Crystal & Space group & System & Functional & Remark & Result \\
\hline
wet-etch step in which HF2⁻(aq) cleaves the Zn-O bond of Zn(OH)(H2O)2-OZn(OH)(H2O)2 (a cluster standing in for IGZO, ITO or another oxide of In, Ga, Zn or Sn) & - & 3 added explicit waters, c(etchant) = 1 mol/L, via initial addition of the new group to the metal & ωB97M-V/C-PCM//B3LYP-D4 & this method missed its lab check; the change with temperature is unreliable; the metal has fewer neighbors than in many solids, so may react far more easily than its film; the metal may hold too few waters; ωB97M-V's barriers on metals are below measured ones; forms with a further bridge, which can be much lower, were left out & log10 of the Eyring rate constant per bond (s⁻¹) at 80 °C and 1 M etchant 6.5 \\
clean α-Al2O3(0001) & - & surface Al atom (bonded to 3 O, and to O of the adsorbate; 0.2 Å above the adsorbate-free surface's top heavy atom) beside reacted SiMe3(OH) (split into C2H7OSi (on Al and O) and CH3 (on Al)), coverage = 0.73/nm2 & PBEsol ΔSCF on r2SCAN+rVV10 geometries & its lab check passed, but had no case like this; other products may be lower & Al 2p3/2 binding energy shift relative to the substrate peak 0.06 eV \\
GaF3(01-12) with one added GaF3 unit & - & reaction Ga(acac)3* → Ga(acac)3(g) at the added Ga atom (originally bonded to 6 F), 2.01 nm² cell & ωB97M-V//r2SCAN+rVV10 & not checked against measurements; a state may be metastable; crowded by its periodic images & energy cost of releasing the etch product from the surface into the gas phase 2.96 eV \\
diamond cubic Si & Fd-3m & C on a lattice site, zero net charge & r²SCAN & - & off-center displacement of C 0.00 Å \\
(10-10) face of AlN whose topmost Al atoms each carry one NH2 and whose topmost N atoms each carry one H & - & band of the N-C stretch of CH3 bonded to N (mixed with the C-C stretch of CH3 bonded to C; the 2nd highest in wavenumber of 3 such; one mode per cell) at the reacting site after the step N-H* + Hf(NEtMe)4 → N-Hf(NEtMe)3* + HNEtMe, 0.9 nm² surface cell & GGA-PBEsol & not checked against measurements; the product may have lower forms & IR band intensity per simulation cell (electric field along the surface normal) 2.6 km/mol \\
reaction Ti(CH3CH(CH3)O)4(NH)* + H* → Ti(CH3CH(CH3)O)3(NH)* + CH3CH(CH3)OH* on N/Ti-terminated TiN(100) & - & - & r2SCAN+rVV10//rev-vdW-DF2 & this method puts whole depositions too far uphill & ΔE_rxn (species adsorbed separately) 0.51 eV \\
free pair of neutral sodium and indium atoms & - & lowest potential curve found, separated-atom asymptote set to zero & scalar-relativistic LDA & not checked against measurements & two-body interaction energy at 0.5 Å separation 1043.2 eV; two-body interaction energy at 0.6 Å separation 590.9 eV; two-body interaction energy at 0.7 Å separation 358.0 eV; two-body interaction energy at 0.8 Å separation 229.0 eV; two-body interaction energy at 0.9 Å separation 149.0 eV; two-body interaction energy at 1 Å separation 94.38 eV \\
Al at the Σ3(112)[1-10] symmetric tilt GB in fcc Cu & - & Cu-site substitution, solute areal density 3.19 nm⁻² & r²SCAN & - & minimum Al-Cu distance 2.52 Å; q_Bader(Al solute) 1.63 e; GB expansion along the plane normal, referenced to the clean GB 0.06 Å \\